Calculated properties

| compound | symmetry | theory | result |
|---|---|---|---|
| CuBeO2 (copper beryllium oxide) | P42/mmc | r2SCAN+U+rVV10 | largest altermagnetic band splitting 0.87 eV; average altermagnetic spin splitting 0.244 eV; energy of the lowest non-altermagnetic order relative to the lowest altermagnetic order 2.5 meV per magnetic atom |
| ramsdellite MnO2 | Pnma | DFT-r2SCAN | largest altermagnetic band splitting 0.22 eV; average altermagnetic spin splitting 0.021 eV; energy of the lowest non-altermagnetic order relative to the lowest altermagnetic order 0.9 meV per magnetic atom |
| Fe2SiO5 | I41/amd | r2SCAN+U | largest altermagnetic band splitting 0.55 eV; energy of the lowest non-altermagnetic order relative to the lowest altermagnetic order 14.6 meV per magnetic atom |
| CuGeO3 | Pnma | r2SCAN+U | largest altermagnetic band splitting 0.12 eV; average altermagnetic spin splitting 0.017 eV; energy of the lowest non-altermagnetic order relative to the lowest altermagnetic order 1.4 meV per magnetic atom |
| ZrRuO4 | I41md | DFT-r2SCAN | largest altermagnetic band splitting 0.65 eV; average altermagnetic spin splitting 0.220 eV; energy of the lowest non-altermagnetic order relative to the lowest altermagnetic order 14.5 meV per magnetic atom |
| LiMnMoO4F | C2/c | DFT-r2SCAN | largest altermagnetic band splitting 0.29 eV; average altermagnetic spin splitting 0.080 eV; energy of the lowest non-altermagnetic order relative to the lowest altermagnetic order 1.1 meV per magnetic atom |
| K2CuMn2(SeH)Se3 | Aem2 | DFT-r2SCAN | largest altermagnetic band splitting 0.30 eV; average altermagnetic spin splitting 0.044 eV; energy of the lowest non-altermagnetic order relative to the lowest altermagnetic order 1.0 meV per magnetic atom |
| cobalt monoxide (CoO) | P63/mmc | r2SCAN+U | largest altermagnetic band splitting 0.48 eV; average altermagnetic spin splitting 0.092 eV; energy of the lowest non-altermagnetic order relative to the lowest altermagnetic order 38.7 meV per magnetic atom |